DFT results

Q: What does ωB97X-D3(BJ) give for TaF₅ + SiH₂Cl₂ → TaClF₄ + SiH₂ClF (gas-phase ligand exchange)?
A: The Ta–F interatomic distance for the bond that reacts in the first reactant is 1.85 Å, the MBO of the reacting Ta–F bond in reactant 1 is 1.07, the atomic charge of Ta in the first reactant from Hirshfeld population analysis is 1.04 e, the second reactant's reacting Si–Cl bond length is 2.04 Å, the Mayer bond index for the Si-Cl bond that reacts in the second reactant is 1.18 and the Hirshfeld charge on Si in the second reactant is 0.35 e.

Task: estimate the ωB97X-D3(BJ) result for the gas-phase ligand-exchange TS for TaF₅ + BCl₃ → TaClF₄ + BCl₂F (step 2 of 2 on the singlet surface).
Answer: scissile Ta–F bond distance 2.19 Å, Mayer bond order for the tantalum–fluorine bond that undergoes cleavage in the reaction 0.33, scissile B–Cl bond distance 2.17 Å, Mayer bond order for the boron–chlorine bond that undergoes cleavage in the reaction 0.55, d(Ta–Cl) for the bond formed by the reaction 2.45 Å and tantalum-chlorine bond order from Mayer analysis for the bond that the reaction forms 0.74

Q: What does ωB97X-D3(BJ) give for gaseous TaFCl3⁻ (singlet, anion of: trichlorofluorotantalum)?
A: The distance between the tantalum and fluorine atoms is 1.895 Å, the distance from central Ta to ligand Cl is 2.363 Å, the smallest angle between two Ta–Cl bonds at the same Ta atom is 91 °, the widest angle at tantalum between two Ta–Cl bonds is 178 °, the minimum Cl-Ta-F angle is 89 ° and the widest angle at tantalum between Ta–Cl and Ta–F bonds is 179 °.

Task: estimate the ωB97X-D3(BJ) result for TaF₅ + TiCl₄ → TaClF₄ + TiCl₃F (gas-phase ligand exchange).
Answer: Ta–F interatomic distance for the bond that reacts in the first reactant 1.85 Å, MBO of the reacting Ta–F bond in reactant 1 1.07, atomic charge of Ta in the first reactant from Hirshfeld population analysis 1.04 e, second reactant's reacting Ti–Cl bond length 2.16 Å, Mayer bond index for the Ti-Cl bond that reacts in the second reactant 1.20 and Hirshfeld charge on Ti in the second reactant 0.42 e

Task: estimate the ωB97X-D3(BJ) result for gaseous TaF(OH)⁺ (triplet, cation of: fluoro(hydroxo)tantalum).
Answer: distance between the tantalum and fluorine atoms 1.827 Å, distance between the tantalum and oxygen atoms 1.810 Å and ∠F–Ta–O 130 °

Task: estimate the ωB97X-D3(BJ) result for the transition state for the gas-phase silylation reaction TaF₅ + SiH₄ → Ta(SiH₃)F₄ + HF (singlet reaction channel).
Answer: Ta···F separation in the bond undergoing cleavage 2.33 Å, Mayer bond index of the breaking Ta···F bond 0.29, H···Si separation in the bond undergoing cleavage 2.24 Å, Mayer bond index of the breaking H···Si bond 0.11, Ta···Si separation in the nascent bond 2.66 Å and forming-bond Ta-Si Mayer BO 0.88

Task: estimate the ωB97X-D3(BJ) result for the TaF₅ + HCl → TaClF₄ + HF TS (protolysis, gas phase) (singlet reaction channel).
Answer: Ta···F separation in the bond undergoing cleavage 2.08 Å, Mayer bond index of the breaking Ta···F bond 0.55, H···Cl separation in the bond undergoing cleavage 1.52 Å, Mayer bond index of the breaking H···Cl bond 0.54, Ta···Cl separation in the nascent bond 2.57 Å and forming-bond Ta-Cl Mayer BO 0.57

Q: What does ωB97X-D3(BJ) give for the product complex for the gas-phase protonolysis reaction TaF₅ + HI → TaF₄I + HF (S = 0)?
A: The scissile Ta–F bond distance is 2.34 Å, the Mayer bond order for the tantalum–fluorine bond that undergoes cleavage in the reaction is 0.26, the scissile H–I bond distance is 2.54 Å, the Mayer bond order for the hydrogen–iodine bond that undergoes cleavage in the reaction is 0.09, the d(Ta–I) for the bond formed by the reaction is 2.73 Å and the tantalum-iodine bond order from Mayer analysis for the bond that the reaction forms is 0.94.